[HSE06] (100) monoclinic YSc4AlN6 surface (space group No. 12), film thickness 14.2 Å (remark: doubtful: the cell's symmetry or starting geometry may have kept it from a lower structure): calculated bandgap energy = 1.00 eV
[HSE06] hexagonal Mo2Ru3Ni (space group No. 187): calculated bandgap energy = 0.00 eV
[HISS] cubic CuS (space group No. 216): calculated bandgap energy = 0.00 eV
[rVV10] monoclinic Hf4ZrSe8Te2 (space group No. 8): calculated bandgap energy = 0.00 eV